Calculated properties

Within r2SCAN+SOC, Ta8Ru3Cu [P4/mmm, tetragonal] is found to have a density of states within about 0.4 eV of the Fermi level of 0.733 states/eV per atom.

Sr2Zn4GeSi3 [P-4m2] (+1% biaxial strain in the (001) plane) was studied in r2SCAN, where its lattice constant a equals 4.344 Å, its lattice constant c equals 10.44 Å, its density equals 5.004 g/cm³, its mean distance to the nearest neighbour equals 2.668 Å, its shortest distance from Ge to its first shell of neighbours equals 2.587 Å and its longest distance from Ge to its first shell of neighbours equals 2.587 Å.

Mg2LaBiO6 [R3, rhombohedral] (R3 order with 25% unlike pairs) was studied in HSE12s, where its calculated band gap equals 3.48 eV.

Au3Cu2 [R-3m, rhombohedral] was studied in r2SCAN, where its density equals 15.46 g/cm³, its mean distance to the nearest neighbour equals 2.656 Å, its lattice constant a equals 2.870 Å, its lattice constant c equals 32.42 Å and its mean distance from the Au site to its 12 nearest neighbours equals 2.820 Å.

Mn3Ir [Pm-3m, cubic] was studied in BEEF-vdW (remark: doubtful: the cell is unstable against strain in DFT), where its shear modulus (Hill average) equals 163.1 GPa, its Young's modulus (Hill average) equals 402.0 GPa, its elastic constant C11 equals 400.7 GPa, its elastic constant C12 equals 174.8 GPa, its elastic constant C44 equals 208.7 GPa and its Poisson's ratio (Hill average) equals 0.232.

Al8C2S7O [Cm, monoclinic] was studied in LDA, where its calculated smallest direct gap equals 1.968 eV.

Within HISS, CeNi [Cmcm] (-0.5% uniaxial strain along [010]) is found to have a density of states within about 0.2 eV of the Fermi level of 0.613 states/eV per atom and a mean Fermi velocity of 3.313 10⁵ m/s.

Within HSEsol, Nb3Ni2 [P63/mmc, hexagonal] (+2.25% shear strain between [11-20] and [0001]) is found to have a density of states within about 0.2 eV of the Fermi level of 0.820 states/eV per atom.